Simulation summary

Ti3CoRh2 in P4/mmm by HSE (remark: doubtful) -> net magnetic moment μ 0.12 μB per atom
cubic NaMoTl2F6 in Fm-3m, +1% equibiaxial strain in (111) by EV93 -> net magnetic moment μ 0.30 μB per atom
tetragonal Pd2Ni in I4/mmm, under uniaxial strain of +1% in the [001] direction by GGA-PBEsol -> net magnetic moment μ 0.47 μB per atom
trigonal Fe5Ge in P-3m1 by DFT-LDA -> net magnetic moment μ 1.52 μB per atom
rhombohedral VPbO2 in R-3m by HSE -> net magnetic moment μ 0.49 μB per atom
rhombohedral La2CoNiO6 in R-3 by r²SCAN -> net magnetic moment μ 0.30 μB per atom
cubic Ba2IrZnO6 in Fm-3m, +1% equibiaxial strain in (001) by r²SCAN (remark: not the ground state) -> net magnetic moment μ 0.30 μB per atom
tetragonal Rh3Cu2In in P4/mmm by DFT-LDA -> net magnetic moment μ 0.18 μB per atom
monoclinic Zr4Cu3PdAl4 in P2/m by GGA-PBEsol -> net magnetic moment μ 0.20 μB per atom
trigonal Fe2CoIr6 in P-31m by DFT-LDA -> net magnetic moment μ 0.56 μB per atom
W3Co in Pm-3n by DFT-LDA -> net magnetic moment μ 0.03 μB per atom
L10 IrMn in P4/mmm by rSCAN -> net magnetic moment μ 0.00 μB per atom
PtMn in P4/mmm, +1.6% uniaxial strain along [001], other dimensions held by GGA-PBEsol -> net magnetic moment μ 0.00 μB per atom
hexagonal Mn3Ge in P63/mmc, -2.25% uniaxial strain along [0001] by r²SCAN -> net magnetic moment μ 2.57 μB per atom [measured: unstrained Mn3Ge (D0_22, I4/mmm): saturation moment per atom = 0.23 μB (298 K, composition Mn3.4Ge)]
trigonal Sc2MnNi2Sn in P-3m1 by r²SCAN+rVV10 -> net magnetic moment μ 0.75 μB per atom
tetragonal TiAu2 in I4/mmm, under uniaxial strain of +2.4% in the [100] direction by PBEsol+SOC -> net magnetic moment μ 0.11 μB per atom
cubic ErPtBi in F-43m, at the lattice parameters of ErPtSb by rVV10+U -> net magnetic moment μ 1.00 μB per atom
tetragonal Au2MnGeSe4 in I-42m by GGA-PBEsol -> net magnetic moment μ 0.57 μB per atom
orthorhombic FeBi2 in Pnnm by r²SCAN+rVV10 -> net magnetic moment μ 0.72 μB per atom
Y2VCu3 in R-3m by GGA-PBEsol -> net magnetic moment μ 0.47 μB per atom
tetragonal Ni6AlSi in P4/mmm by MS-PBEl -> net magnetic moment μ 0.16 μB per atom
monoclinic Sr3VO4 in P2/c by HSE -> net magnetic moment μ 0.00 μB per atom
orthorhombic MnFeIrSn in Pmmm by PBEsol+SOC -> net magnetic moment μ 1.41 μB per atom
infinite-layer LaNiO2 by WC (remark: doubtful) -> net magnetic moment μ 0.02 μB per atom